Computed values

Ga2 In1 Mg9 in P4/mmm; DFT-r2SCAN; density of states within about 0.4 eV of the Fermi level 0.373 states/eV per atom
Ga1 Ni4 Zr1 in F-43m; BEEF-vdW; volume 13.3 Å³ per atom
Pd3 Ta1 in Pmmn; DFT (LDA); computed band gap 0.00 eV
Cu2 Ge1 Se2 Te2 Zn1 in Fmm2; TM (remark: doubtful: it includes the strain energy of another functional's geometry); formation energy -0.15 eV per atom
Cs2HgGeCl6 in Fm-3m; DFT-r2SCAN (remark: without LO-TO splitting); highest zone-center phonon 239 cm⁻¹
ordered Rb0.8K0.2H in R-3m, under biaxial strain of -1% in the (0001) plane; DFT-PBEsol; static dielectric constant 8.2
CsNa2CuO2 in I4/mmm; SevenNet-l3i5 (machine-learned potential); shear modulus (Hill average) 8.68 GPa; Young's modulus (Hill average) 23.91 GPa; elastic constant C11 51.90 GPa; elastic constant C12 23.93 GPa; elastic constant C13 23.17 GPa; elastic constant C33 48.72 GPa
RhAl3 in Pm-3m; DFT-PBEsol; density of states within about 0.2 eV of the Fermi level 0.300 states/eV per atom; mean Fermi velocity 6.464 10⁵ m/s; shear modulus (Hill average) 52.62 GPa; Young's modulus (Hill average) 141.1 GPa; elastic constant C11 217.4 GPa; elastic constant C12 113.3 GPa